- alpha-aluminium oxide, Ge-on-Al substitution next to a Hf-on-Al substitution, charge +1, spin 1/2, about C3 symmetry, nucleus: O with 1 Ge at 1.83 Å and 3 Al at 1.88 to 2.05 Å, 1.83 Å from the atom with the most spin, mean of 3 alike: r2SCAN on HSE06 geometries (remark: this charge is never the stable one) ¹⁷O quadrupolar coupling constant CQ -3.75 MHz, site spin magnetisation (Voronoi-cell integration) 0.062 electrons
- m-hafnium dioxide, Ba-on-Hf substitution next to a Ta-on-Hf substitution, charge 0, spin 1/2, about C1 symmetry, nucleus: O with 1 O at 2.04 Å and 4 Hf at 2.13 to 2.77 Å, with the most spin: r2SCAN on HSE06 geometries (remark: this charge is never the stable one) ¹⁷O quadrupolar coupling constant CQ -6.93 MHz, site spin magnetisation (Voronoi-cell integration) 0.507 electrons
- HfZrO4 (hafnium zirconate) (Pc), W-on-Hf substitution, polar orthorhombic phase, Hf and Zr in alternate (001) planes, charge 0, spin 1, about C1 symmetry, nucleus: O with 1 W at 2.09 Å, 2 Zr at 2.16 to 2.27 Å and 1 Hf at 2.23 Å, 2.09 Å from the atom with the most spin: r2SCAN on HSE06 geometries ¹⁷O quadrupolar coupling constant CQ 1.54 MHz, site spin magnetisation (Voronoi-cell integration) 0.063 electrons
- monoclinic ZrO2 (P21/c), Mo on Zr's site, charge +1, spin 1/2, about C1 symmetry, nucleus: O with 1 Mo at 1.88 Å and 2 Zr at 2.20 to 2.22 Å, 1.88 Å from the atom with the most spin: r2SCAN on HSE06 geometries ¹⁷O quadrupolar coupling constant CQ 3.19 MHz, site spin magnetisation (Voronoi-cell integration) 0.029 electrons